ordered Y₃AsTe₁.₅S₀.₅ (C2/m, monoclinic); r²SCAN+rVV10; L* value 57; a* value 2; b* (CIELAB color) 1; C* value in CIELAB color space 3
Ti₄N₅ (titanium nitride) (I4/m, tetragonal); r²SCAN; L* value 69; a* value -2; b* (CIELAB color) 6; C* value in CIELAB color space 6
Sc3OsC4 (C2/m); r²SCAN; L* value 71; a* value 2; b* (CIELAB color) -1; C* value in CIELAB color space 2
intermetallic Th₂Ru₂Tl (Cmmm, orthorhombic); r²SCAN; L* value 77; a* value -1; b* (CIELAB color) -2; C* value in CIELAB color space 2
intermetallic NiBi₃ (P2₁/m, monoclinic); r²SCAN+rVV10; L* value 82; a* value 1; b* (CIELAB color) -1; C* value in CIELAB color space 1
intermetallic HoZnSn₂ (P4/nmm, tetragonal); r²SCAN; L* value 80; a* value -1; b* (CIELAB color) -3; C* value in CIELAB color space 3
intermetallic Ca₇Pt₂Ag₂ (Imm2, orthorhombic); r²SCAN; L* value 84; a* value 0.00; b* (CIELAB color) 19; C* value in CIELAB color space 19
KCu₄S₃ (potassium copper sulfide) (P4/mmm, tetragonal); r²SCAN; L* value 51; a* value -5; b* (CIELAB color) 3; C* value in CIELAB color space 6